MACE-MPA-0 (machine-learned potential) gives gold dioxide (space group Fm-3m, No. 225) a formation enthalpy of 0.24 eV per atom.
PBEsol predicts that CSiGe2 (space group R3m) has a DOS within ~0.2 eV of EF of 0.122 states/eV per atom.
PBE predicts that La2PdO4 (space group Cmce) has a formation enthalpy of -2.52 eV per atom.
PET-OMat-S (machine-learned potential) gives Li4MgGeO4 (space group C2/m, No. 12) (at a pressure of 2.5 GPa) a cell volume per atom of 9.4 A^3/atom.
PBE+U gives Li4Co3WO8 (space group R-3m, No. 166) a cell volume per atom of 9.7 A^3/atom.
PBEsol gives Mn4GaAlP4 (space group C2/m, No. 12) a magnetic moment of 0.17 Bohr magnetons per atom.
rSCAN predicts that Si2P2O (space group I4/mmm) has a DOS within ~0.2 eV of EF of 0.203 states/eV per atom.
PBEsol gives tetragonal GeS2 (space group I-42d) (-1.5% biaxial strain in the (110) plane, other dimensions held) an average electron effective mass of 0.73 m0.